Calculated properties

Formula	Space group	System	Theory	Remark	Result
cubic Cr5CuSe8	F-43m	(001) biaxial strain, ε = +1.2%	MACE-MPA-0 (machine-learned potential)	-	elastic strain energy 1.411 meV/atom; average in-plane normal stress (+ tensile, − compressive) 0.887 GPa
trigonal BeSeTe2Zn2	P3m1	-	PET-OMAD-S (machine-learned potential)	without LO-TO splitting	maximum zone-center phonon frequency (no LO-TO splitting) 508 1/cm
tetragonal Au2LaLi2	I4/mmm	(001) biaxial strain, ε = +0.8%	hybrid DFT (HSE06)	-	volume 22 Å3/atom
monoclinic ordered SnS0.8Se1.2	C2/m	-	r²SCAN+D3(BJ)	-	E_form -0.5 eV/atom